hybrid DFT (HSE06) run on barium cobalt vanadate(101) slab in I41/acd, tetragonal, top layer O (out of CoO2), then CoO (out of CoO2) and O, from the bulk band edges finished: IP = 6.82 eV
r²SCAN+rVV10 run on ordered InAs0.75P0.25(110) slab in P-43m, cubic, top layer In2As2, then In2AsP, from the bulk band edges finished: IP = 5.16 eV
DFT (r2SCAN) run on alpha-gadolinium metaborate(10-1) slab, top layer 2 O, then B, from the bulk band edges finished: IP = 7.04 eV
hybrid DFT (HSE06) run on Tl2AlF5 in Cmcm, (100) surface, ending in half a plane of Tl over F, from the bulk band edges finished: IP = 6.63 eV
hybrid DFT (HSE06) run on Al2WO6(101) slab in P42/mnm, tetragonal, top layer O, then Al, O, O and W, from the bulk band edges finished: IP = 7.72 eV
DFT (r2SCAN) run on Cu2InAlSeS3(10-1) slab in P1, triclinic, top layer S, then In, S and Al, from the bulk band edges finished: IP = 5.38 eV
hybrid DFT (HSE06) run on Mg2TeSe in Cm, (010) surface, ending in Mg2TeSe over Mg2TeSe, from the bulk band edges finished: IP = 6.28 eV
hybrid DFT (HSE06) run on CuBeGaSe3(010) slab in Cm, monoclinic, top layer CuBeGaSe3, then CuBeGaSe3, from the bulk band edges finished: IP = 5.38 eV
r²SCAN+rVV10 run on BiSiTe3(10-17) slab in R-3, rhombohedral, top layer Te, then Te (out of SiTe), Si (out of SiTe), BiTe and Te, from the bulk band edges finished: IP = 5.04 eV
DFT (r2SCAN) run on La2IrO5(121) slab in I4/m, tetragonal, top layer O, then O and LaIrO, from the bulk band edges finished: IP = 4.66 eV
hybrid DFT (HSE06) run on Cu2MnSiSe4 in Pmn21, (010) surface, ending in 2 Se over 2 Cu, from the bulk band edges finished: IP = 5.63 eV
hybrid DFT (HSE06) run on caesium tetraiodomercurate(10-1) slab in P21/m, monoclinic, top layer Cs, then I, from the bulk band edges finished: IP = 5.67 eV
hybrid DFT (HSE06) run on Ca2InRhO6(010) slab in P21/c, monoclinic, top layer O, then O, from the bulk band edges finished: IP = 5.59 eV
DFT (r2SCAN) run on Ag2B2Se3S in C2, (001) surface, ending in Se over B, from the bulk band edges finished: IP = 5.72 eV
DFT (r2SCAN) run on Cu2Ti3O8 in C2/m, (110) surface, ending in O over O and Cu, from the bulk band edges finished: IP = 7.05 eV
hybrid DFT (HSE06) run on InSb2S4Cl(20-1) slab in C2/m, monoclinic, top layer Cl (out of Sb2Cl), then In, from the bulk band edges finished: IP = 6.87 eV
hybrid DFT (HSE06) run on Cu10Hg3Zn2Sn5S20(20-1) slab in C2, monoclinic, top layer S (out of CuS2), then Zn, S, Cu, S, Sn, CuS2, Hg, CuS2, Sn, S, Cu, S, Zn, CuS2 and Sn, from the bulk band edges finished: IP = 6.05 eV
hybrid DFT (HSE06) run on Cu2InGaTe4 in I-42m, (101) surface, ending in In over Te, from the bulk band edges finished: IP = 4.98 eV
r²SCAN+U run on SrFe2(P2O7)2(001) slab in P-1, triclinic, top layer half a plane of SrFe, then O, from the bulk band edges finished: IP = 6.44 eV
DFT (r2SCAN) run on LaY2TaO7 in Cmcm, (011) surface, ending in O over 2 O, from the bulk band edges finished: IP = 6.33 eV
hybrid DFT (HSE06) run on ZnMn3O7(10-14) slab in R-3, rhombohedral, top layer O, then O and Mn, from the bulk band edges finished: IP = 8.87 eV
hybrid DFT (HSE06) run on C-type erbium pyrosilicate(111) slab, top layer O, then ErO, from the bulk band edges (remark: 4f levels left out) finished: IP = 7.49 eV
r²SCAN+rVV10 run on C14H12CdN8S2(001) slab in P-1, triclinic, top layer S, then C, from the bulk band edges finished: IP = 6.92 eV
hybrid DFT (HSE06) run on potassium ozonide(110) slab in I4/mcm, tetragonal, top layer half a plane of K, then O, from the bulk band edges finished: IP = 5.39 eV